r2SCAN+rVV10 predicts that Th2Pd (I4/mcm, tetragonal) has a shear modulus of 22 GPa and a Young's modulus of 62 GPa.